Compound	Space group	System	Theory	Remark	Result	expt.
HgZnSTe	R3m, no. 160	-	Stillinger-Weber (force field)	-	average volume per atom 27 Å3/atom	-
ScAlN2	P-3m1, no. 164	-	DFT-PBEsol	-	average volume per atom 10 Å3/atom	-
HfMoCN	P-6, no. 174	-	DFT-r2SCAN	-	ΔHf -0.8 eV per atom	-
W2Rh3Co3	Amm2, no. 38	uniaxially strained by +2% along [001]	DFT-PBEsol	-	maximum first-shell Co–neighbour separation r_max 2.788 Å; mean transverse strain ε_trans -0.529 %	-
HfZrGeSiO8	I-4, no. 82	(001) plane strained biaxially by +1.6%, remaining dimensions unchanged	DFT-PBE	-	strain energy per atom 9.159 meV atom⁻¹; average in-plane stress (σxx + σyy)/2 (tensile > 0) 8.545 GPa	-
TaGeSi	I4mm, no. 107	-	DFT-r2SCAN	-	density of states at the Fermi level 0.260 states/eV per atom; Fermi-surface average of vF 8.517 10⁵ m/s	-
GeSi11	Cm, no. 8	(001) in-plane biaxial strain of +3.6%	DFT-PBE	-	average volume per atom 22 Å3/atom	-
GePb3C6	Cm, no. 8	-	DFT-PBE	-	DOS near EF (about ±0.2 eV) 0.283 states/eV per atom	-
YBi2O4Cl	P4/mmm, no. 123	+2.25% [001] uniaxial strain, lateral dimensions fixed	DFT-PBE	-	CBM effective mass 0.28 m_0	-
CaTi4P6O24	R-3	+2.25% uniaxial strain along [0001]	DFT-PBEsol	-	average volume per atom 13 Å3/atom	-
HfO2	P42/nmc	-1% biaxial strain in the (110) plane	DFT-PBE	without LO-TO splitting	maximum zone-center phonon frequency (no LO-TO splitting) 667 cm-1	unstrained HfO2 (monoclinic, P21/c): highest zone-centre phonon = 774 cm⁻¹ (highest Raman-active mode, Raman spectroscopy)
Y3TlZnP4	P-43m, no. 215	uniaxially strained by +1.6% along [111]	HSE06@PBE	-	calculated bandgap 1.5 eV	-
NbWMo2	Pm, no. 6	(001) in-plane biaxial strain of +3%	PET-OMAD-S (machine-learned potential)	-	strain energy per atom 29.13 meV atom⁻¹; average in-plane stress (σxx + σyy)/2 (tensile > 0) 9.797 GPa	-
HgSnBi2	R3m, no. 160	-	DFT-PBE	-	DOS near EF (about ±0.2 eV) 0.281 states/eV per atom; Fermi-surface average of vF 5.159 10⁵ m/s	-
Cu2CdSnO4	P-3m1, no. 164	-3% [1-100] uniaxial strain, lateral dimensions fixed	DFT-PBEsol	doubtful	net magnetization 0.1 μB per atom	-
HfZr4O10	R-3m, no. 166	at p = 15 GPa	DFT-r2SCAN	-	a-axis length 3.533 Å; c-axis length 43.27 Å; density 7.493 g/cm^3; ⟨dNN⟩ 2.160 Å; min. Zr–1NN distance 2.164 Å; maximum first-shell Zr–neighbour separation r_max 2.169 Å	-